Computed values

crystal	space group	theory	remark	result
Sr2HgO3	R-3m, rhombohedral	PBEsol	-	elastic constant C13 54.32 GPa; elastic constant C33 185.4 GPa; elastic constant C44 5.40 GPa; ν_H 0.392
PtPdZn	I4mm, tetragonal	PBEsol	-	elastic constant C13 187.6 GPa; elastic constant C33 233.1 GPa; elastic constant C44 100.3 GPa; isotropically averaged Drude plasma energy 6.888 eV; ab-plane unscreened plasma frequency 7.114 eV; bare c-axis plasma frequency ω_p,c 6.413 eV
Ta2Pb	I4/mmm, tetragonal	PBEsol	-	elastic constant C13 104.6 GPa; elastic constant C33 239.5 GPa; elastic constant C44 89.46 GPa; ν_H 0.285; longitudinal sound speed in the polycrystalline material 4.041 km/s; transverse sound velocity v_t of the polycrystalline aggregate 2.216 km/s
Fe5Li	P4/mmm, tetragonal	PBEsol	doubtful	elastic constant C13 67.07 GPa; elastic constant C33 180.5 GPa; elastic constant C44 55.34 GPa; largest local spin magnetic moment μ_spin 2.344 μ_B; ν_H 0.365; longitudinal sound speed in the polycrystalline material 4.942 km/s
Fe5W3	R32, rhombohedral	HSE06	-	elastic constant C13 166.3 GPa; elastic constant C33 254.0 GPa; elastic constant C44 122.1 GPa; largest local spin magnetic moment μ_spin 3.022 μ_B; ν_H 0.332; longitudinal sound speed in the polycrystalline material 4.736 km/s
Mg3HgZn4Se8	P3m1, trigonal	PBEsol	-	elastic constant C13 36.96 GPa; elastic constant C33 97.85 GPa; elastic constant C44 15.38 GPa; ν_H 0.345; longitudinal sound speed in the polycrystalline material 4.029 km/s; transverse sound velocity v_t of the polycrystalline aggregate 1.958 km/s
Hf2CuSn	P4/mmm, tetragonal	HSE12s	-	elastic constant C13 96.30 GPa; elastic constant C33 161.0 GPa; elastic constant C44 84.43 GPa; ν_H 0.316; longitudinal sound speed in the polycrystalline material 3.937 km/s; transverse sound velocity v_t of the polycrystalline aggregate 2.040 km/s
ZnSc2Hf	P4/mmm	PBEsol	-	elastic constant C13 63.59 GPa; elastic constant C33 110.3 GPa; elastic constant C44 62.87 GPa; isotropically averaged Drude plasma energy 2.921 eV; ab-plane unscreened plasma frequency 3.193 eV; bare c-axis plasma frequency ω_p,c 2.281 eV
Mn3Co4Ge	I4/mmm, tetragonal	PBEsol	-	elastic constant C13 184.1 GPa; elastic constant C33 317.0 GPa; elastic constant C44 152.5 GPa; largest local spin magnetic moment μ_spin 2.901 μ_B; ν_H 0.293; longitudinal sound speed in the polycrystalline material 6.542 km/s
Ti2RuZn	P4/mmm, tetragonal	rev-vdW-DF2	-	elastic constant C13 124.7 GPa; elastic constant C33 189.6 GPa; elastic constant C44 81.48 GPa; ν_H 0.297; longitudinal sound speed in the polycrystalline material 5.973 km/s; transverse sound velocity v_t of the polycrystalline aggregate 3.212 km/s
Sr2SCl2	R-3m, rhombohedral	rVV10	-	elastic constant C13 14.43 GPa; elastic constant C33 25.79 GPa; elastic constant C44 9.39 GPa; ν_H 0.279
FeRhAl2	P4/mmm, tetragonal	HSE06	-	elastic constant C13 107.4 GPa; elastic constant C33 374.1 GPa; elastic constant C44 135.4 GPa; largest local spin magnetic moment μ_spin 0.505 μ_B; ν_H 0.213; longitudinal sound speed in the polycrystalline material 7.164 km/s
Au3NbSe3Te	R3m, rhombohedral	PBEsol	-	elastic constant C13 24.87 GPa; elastic constant C33 48.10 GPa; elastic constant C44 21.58 GPa; ν_H 0.274; longitudinal sound speed in the polycrystalline material 2.747 km/s; transverse sound velocity v_t of the polycrystalline aggregate 1.533 km/s
NaYIn2Cl6	R3	HSE06	-	elastic constant C13 9.23 GPa; elastic constant C33 16.65 GPa; elastic constant C44 7.20 GPa; ν_H 0.316; longitudinal sound speed in the polycrystalline material 2.752 km/s; transverse sound velocity v_t of the polycrystalline aggregate 1.429 km/s
PtRhAl2	I4/mmm, tetragonal	PBEsol	-	elastic constant C13 178.3 GPa; elastic constant C33 261.2 GPa; elastic constant C44 103.0 GPa; isotropically averaged Drude plasma energy 6.774 eV; ab-plane unscreened plasma frequency 5.292 eV; bare c-axis plasma frequency ω_p,c 9.036 eV
BaMgBiH	P3m1, trigonal	PBEsol	-	elastic constant C13 19.22 GPa; elastic constant C33 33.49 GPa; elastic constant C44 28.68 GPa; ν_H 0.212; longitudinal sound speed in the polycrystalline material 3.273 km/s; transverse sound velocity v_t of the polycrystalline aggregate 1.979 km/s